| Compound | Space group | Method | Result |
|---|---|---|---|
| Nb<sub>2</sub>TcOs | #225 | GGA-PBEsol | resistivity at 300 K of a square wire 8 nm wide 40.0 μΩ cm |
| CaPd<sub>2</sub>P<sub>2</sub> | #139 | r2SCAN, for the best-conducting or the mean polarisation | energy of the lowest plasmon for the best-conducting or the mean polarisation 15.34 eV |
| NaCaAu<sub>4</sub> | #216 | r2SCAN meta-GGA | resistivity at 300 K 15.7 μΩ cm |
| CdAs2 | I4122 | r2SCAN with spin-orbit coupling | Rashba coefficient of the conduction edge in r2SCAN 0.11 eV Å; share of the conduction edge's spins on one axis in r2SCAN 85 %; overall share of the conduction edge's spins on one axis in r2SCAN 85 %; valley splitting of the valence edge in r2SCAN 0.000 meV |
| MgFe<sub>2</sub>B<sub>2</sub> | #139 | GGA-PBEsol | formation energy -0.21 eV per atom |
| K<sub>2</sub>OsNCl<sub>5</sub> | #62 | r2SCAN+rVV10 | calculated least direct gap 2.05 eV |
| BaSnN<sub>2</sub> | #194 | r2SCAN meta-GGA | volume 15.7 Å³ per atom |
| ordered K<sub>0.5</sub>Na<sub>0.5</sub>AuH<sub>3</sub> | #83 | HSE06 hybrid DFT | calculated least direct gap 3.16 eV |